diamond cubic Si, H$_\text{i}$ defect by r2SCAN with HSE06 band edges (remark: a further charge may be stable) => maximum stable charge state, q$_{max}$ 1 e, minimum stable charge state -1 e
wurtzite AlN (#186), Zn$_\text{i}$ defect by r2SCAN with HSE06 band edges (remark: a lower state may be missing) => maximum stable charge state, q$_{max}$ 2 e, minimum stable charge state 0.00 e
tetragonal perovskite TiBaO$_3$, C$_\text{i}$ defect by r2SCAN with HSE06 band edges (remark: the perfect host is probably unstable at 0 K; a lower state may be missing) => maximum stable charge state, q$_{max}$ 4 e
ZnTe (F-43m), Cu on Zn's site by hybrid DFT (HSE06) (remark: a further charge may be stable; this method missed its lab check) => maximum stable charge state, q$_{max}$ 0.00 e, minimum stable charge state -1 e
wurtzite CdS (P63mc), Na on Cd's site by DD-RSH-CAM (remark: this method missed its lab check) => maximum stable charge state, q$_{max}$ 1 e, minimum stable charge state -1 e
ferroelectric NbLiO$_3$, La$_\text{Nb}$ defect by DD-RSH-CAM => maximum stable charge state, q$_{max}$ 4 e, minimum stable charge state -2 e
ordered Ge$_{0.25}$Si$_{0.75}$ (#115), Ir$_\text{Ge}$ defect, an ordered alloy by hybrid DFT (HSE06) (remark: this method missed its lab check) => maximum stable charge state, q$_{max}$ 1 e, minimum stable charge state -1 e
c-BP, Mo$_\text{i}$ defect by r2SCAN with HSE06 band edges (remark: a lower state may be missing; a charge may not be stable) => maximum stable charge state, q$_{max}$ 2 e
rutile TiO$_2$, Ar$_\text{i}$ defect by hybrid DFT (HSE06) (remark: the carriers may be the host's own; a lower state may be missing; the guest may have taken a host atom's site; this method missed its lab check) => maximum stable charge state, q$_{max}$ 2 e
gamma-InSe (R3m), C on Se's site, on the 3a site with 3 In neighbours at a mean 2.65 Å by r2SCAN+rVV10 with HSE06 band edges (remark: a further charge may be stable) => maximum stable charge state, q$_{max}$ 0.00 e, minimum stable charge state -1 e
rhombohedral Pb2ZrTiO6 (R3m, No. 160), substitutional Ce on the Pb site, on the 3a site with 9 O neighbours at a mean 2.77 Å by hybrid DFT (HSE06) (remark: a further charge may be stable; not checked against measurements) => maximum stable charge state, q$_{max}$ 2 e, minimum stable charge state 0.00 e
bixbyite Dy$_2$O$_3$, Mo$_\text{Dy}$ defect, on the 8a site with 6 O neighbours at a mean 2.28 Å by r2SCAN with HSE06 band edges => maximum stable charge state, q$_{max}$ 3 e
As$_2$Se$_3$ (#12), Mg$_\text{i}$ defect by r2SCAN+rVV10 with HSE06 band edges (remark: a further charge may be stable; a lower state may be missing; this method missed its lab check) => maximum stable charge state, q$_{max}$ 2 e, minimum stable charge state 0.00 e
α-Ga$_2$O$_3$, B$_\text{O}$ defect by r2SCAN with HSE06 band edges (remark: a further charge may be stable) => maximum stable charge state, q$_{max}$ 5 e, minimum stable charge state -2 e
zinc-blende ZnSe (F-43m), interstitial P by DD-RSH-CAM (remark: a lower state may be missing; a further charge may be stable; this method missed its lab check) => maximum stable charge state, q$_{max}$ 3 e, minimum stable charge state -1 e
zinc-blende AlP, Fe$_\text{Al}$ defect by DD-RSH-CAM (remark: a further charge may be stable; this method missed its lab check) => maximum stable charge state, q$_{max}$ 0.00 e, minimum stable charge state -1 e
α-Al$_2$O$_3$ (#167), B$_\text{O}$ defect by DD-RSH-CAM => maximum stable charge state, q$_{max}$ 5 e, minimum stable charge state -3 e
2H-WSe$_2$, Cu$_\text{W}$ defect by r2SCAN+rVV10 with HSE06 band edges (remark: a charge may not be stable; this method missed its lab check) => maximum stable charge state, q$_{max}$ 1 e
rhombohedral Bi$_2$Te$_3$, Cl$_\text{Te}$ defect, on the 3a site with 6 Bi neighbours at a mean 3.27 Å by hybrid DFT (HSE06) (remark: this method missed its lab check) => maximum stable charge state, q$_{max}$ 1 e, minimum stable charge state 0.00 e
2H-MoS$_2$ (#194), Si$_\text{i}$ defect by r2SCAN+rVV10 with HSE06 band edges (remark: a lower state may be missing) => maximum stable charge state, q$_{max}$ 2 e, minimum stable charge state -2 e
rutile SnO$_2$ (#136), Al$_\text{i}$ defect by DD-RSH-CAM (remark: a further charge may be stable; a lower state may be missing; this method missed its lab check) => maximum stable charge state, q$_{max}$ 3 e, minimum stable charge state 0.00 e
B3 AlSb, C$_\text{Al}$ defect by DD-RSH-CAM (remark: this method missed its lab check) => maximum stable charge state, q$_{max}$ 1 e, minimum stable charge state -1 e
tetragonal ZrO$_2$, H$_\text{i}$ defect by hybrid DFT (HSE06) => maximum stable charge state, q$_{max}$ 1 e, minimum stable charge state -1 e
orthorhombic Ta$_3$N$_5$, As$_\text{i}$ defect by r2SCAN with HSE06 band edges (remark: a lower state may be missing; a further charge may be stable) => maximum stable charge state, q$_{max}$ 3 e, minimum stable charge state -1 e
diamond-cubic Ge (Fd-3m), Y on Ge's site by r2SCAN with HSE06 band edges (remark: a charge may not be stable; a further charge may be stable; this method missed its lab check) => maximum stable charge state, q$_{max}$ 1 e, minimum stable charge state -1 e
ZnInGaO4 (R3m), H on O's site, on the 3a site with 1 Ga + 3 Zn neighbours at a mean 1.98 Å by DD-RSH-CAM (remark: a further charge may be stable; this method missed its lab check) => maximum stable charge state, q$_{max}$ 1 e, minimum stable charge state 0.00 e
hexagonal GaN, Ti$_\text{Ga}$ defect by hybrid DFT (HSE06) (remark: a further charge may be stable; this method missed its lab check) => maximum stable charge state, q$_{max}$ 1 e, minimum stable charge state 0.00 e
A-La$_2$O$_3$, Br$_\text{O}$ defect, on the 1a site with 6 La + 6 O neighbours at a mean 2.94 Å by r2SCAN with HSE06 band edges (remark: a lower state may be missing; a further charge may be stable; this method missed its lab check) => maximum stable charge state, q$_{max}$ 1 e
h-BN (P63/mmc), Gd on B's site by hybrid DFT (HSE06) => maximum stable charge state, q$_{max}$ 1 e, minimum stable charge state -1 e
diamond (C), Y$_\text{C}$ defect by hybrid DFT (HSE06) (remark: a charge may not be stable; not checked against measurements) => maximum stable charge state, q$_{max}$ 2 e
inverse spinel SnZn$_2$O$_4$ (#91), Br$_\text{O}$ defect, on the 8d site with 3 Zn + 1 Sn neighbours at a mean 2.04 Å by r2SCAN with HSE06 band edges (remark: a further charge may be stable; this method missed its lab check) => maximum stable charge state, q$_{max}$ 1 e, minimum stable charge state 0.00 e
ordered Ga$_{0.125}$Al$_{0.875}$N (#8), Si$_\text{Al}$ defect, an ordered alloy, on the 4b site with 4 N neighbours at a mean 1.89 Å by hybrid DFT (HSE06) (remark: a further charge may be stable; this method missed its lab check) => maximum stable charge state, q$_{max}$ 1 e, minimum stable charge state 0.00 e